Simulation summary

We ran HSE06 on tetragonal FeBe₃ (space group P4/mmm, no. 123) (uniaxial ε_[110] = +1.6%, ε_⊥ = 0) (remark: not the ground state; doubtful: it relaxed to a cell whose proportions differ from the given one's by over 8%) and found that its magnetization M is 0.0 Bohr magnetons per atom.
We ran vdW-DF3-opt2 on monoclinic Zn₂Si₂P₃As (space group C2, no. 5) and found that its calculated energy band gap is 1.2 eV.
When wurtzite CdSe ((112̄0) in-plane biaxial strain of +0.8%) is calculated with PET-OMAD-S (machine-learned potential), the elastic strain energy is 0.721 meV atom⁻¹ and the mean biaxial stress (tension positive) is 0.532 GPa.
We ran LDA on tetragonal BaZnSiGe₂ (space group I4mm, no. 107) and found that its calculated energy band gap is 0.0 eV.